Computed values

| Formula | Space group | Functional | Remark | Highest phonon wavenumber at q = 0 (without LO–TO splitting) [1/cm] |
|---|---|---|---|---|
| BaAgBiTe3 | P21/m | DFT (PBEsol) | without LO-TO splitting | 127 |
| monoclinic Co₂Ag₂Cu | #12 | PET-OMat-S (machine-learned potential) | without LO-TO splitting | 226 |
| monoclinic Hf₂CuGe₂ | #12 | DFT (PBEsol) | without LO-TO splitting | 275 |
| tetragonal Ba₃Cu₂O₆ | #139 | DFT (PBEsol) | without LO-TO splitting | 432 |
| tetragonal Mg₄IrCu | #123 | DFT (PBEsol) | without LO-TO splitting | 345 |
| Hf3Ti2C5 | Immm | MACE-MPA-0 (machine-learned potential) | without LO-TO splitting | 643 |
| rhombohedral RhAl₃S₆ | #148 | SevenNet-l3i5+D3(BJ) (machine-learned potential) | without LO-TO splitting | 383 |
| quaternary Heusler CrFeCoGe | #216 | SevenNet-0 (machine-learned potential) | without LO-TO splitting | 209 |
| tetragonal BaAg₂Zn₂ | #139 | PET-MAD-S 1.6 (machine-learned potential) | without LO-TO splitting | 149 |
| LaN2 | C2/c | DFT (PBEsol) | without LO-TO splitting | 1349 |
| Sn4Bi2P | R-3m | DFT (PBEsol) | without LO-TO splitting | 186 |
| hexagonal MoNiCu | #187 | SevenNet-0 (machine-learned potential) | without LO-TO splitting | 236 |
| tetragonal Rh₄Pt₅Zn | #123 | MACE-MPA-0 (machine-learned potential) | without LO-TO splitting | 197 |
| rhombohedral SnGe₄S₂Se₃ | #160 | MACE-MPA-0 (machine-learned potential) | without LO-TO splitting | 239 |
| hexagonal Zr₃CuAl₃Si₂ | #189 | DFT (PBEsol) | without LO-TO splitting | 369 |
| RuCuZn2 | R-3m | SevenNet-l3i5 (machine-learned potential) | without LO-TO splitting | 220 |